Calculated properties

- monoclinic Rb3Dy2TmO6 (No. 12): HSE06 (remark: 4f levels left out) calculated least direct gap 5.20 eV
- orthorhombic Cs2Pt3NpS6 (No. 69): HSE06 calculated least direct gap 2.04 eV